Crystal; Symmetry; Method; Polycrystalline Poisson's ratio ν (Hill average); Speed of sound (longitudinal, polycrystalline) [km/s]; Isotropic aggregate VS [km/s]; Debye temperature ΘD from the average sound velocity [K]
Ru3RhAl4; No. 229; DFT-PBE; 0.279; 6.596; 3.654; 508.7